[PBEsol ΔSCF on r²SCAN geometries] amorphous SiO2 between Ru(0001) electrodes with 1.1 more O per nm², added Al atom (bonded to 1 O at 1.88 Å and 8 Ru at 2.68 to 2.86 Å; in the electrode's outer plane) at Al on Ru's site (in the electrode's outer plane) in a stack (remark: atoms' shifts narrowly missed their lab check; one small model of the interface; the oxide's binding energies are probably too high): Al 2p BE (vs. EF, calibrated to one measured line) = 73.29 eV
[r²SCAN ΔSCF] Mo(110)/a-Al₂O₃/Mo(110), Al atom (bonded to 2 O at 1.88 Å and 4 Mo at 2.66 to 3.09 Å; 2.2 Å into the amorphous Al2O3 from the electrode's outer plane) in a stack (remark: atoms' shifts narrowly missed their lab check; one small model of the interface; the stack has a lower, rebuilt form; the oxide's binding energies are probably too high): Al 2p BE (vs. EF, calibrated to one measured line) = 73.77 eV
[PBEsol ΔSCF on r²SCAN geometries] (001)-oriented monoclinic HfO₂ between (001)-oriented Ti₃AlC electrodes, Al atom (bonded to 8 Ti at 2.63 to 2.84 Å and 1 Nb at 2.65 Å; bonded to the added Nb; 0.3 Å into the electrode from the electrode's outer plane) at Nb on Hf's site (2.2 Å into the monoclinic HfO2(001) from the electrode's outer plane) in a stack (remark: atoms' shifts narrowly missed their lab check; one small model of the interface; the stack's own moments are left out): Al 2p BE (vs. EF, calibrated to one measured line) = 71.66 eV
[r²SCAN ΔSCF] TaN(001)/a-Al₂O₃/TaN(001) MIM structure, Al atom (bonded to 4 O at 1.75 to 1.85 Å; 3.4 Å into the amorphous Al2O3 from the electrode's outer plane) in a stack (remark: atoms' shifts narrowly missed their lab check; one small model of the interface; the stack has a lower, rebuilt form; the oxide's binding energies are probably too high): Al 2p BE (vs. EF, calibrated to one measured line) = 76.36 eV
[r²SCAN ΔSCF] amorphous Al₂O₃ layer between (110)-oriented tungsten electrodes with an additional 6.2 oxygen atoms per square nanometre, Al atom (bonded to 5 O at 1.81 to 1.94 Å; 2.3 Å from the defect's centre; 3.4 Å into the amorphous Al2O3 from the electrode's outer plane) at an O vacancy (3.8 Å into the amorphous Al2O3 from the electrode's outer plane) in a stack (remark: atoms' shifts narrowly missed their lab check; one small model of the interface; the stack has a lower, rebuilt form; includes a wider rearrangement of the stack; a lower structure may be missing; a final state screened by an electron from the metal, up to 1 eV under the poorly screened one; the oxide's binding energies are probably too high): Al 2p BE (vs. EF, calibrated to one measured line) = 76.02 eV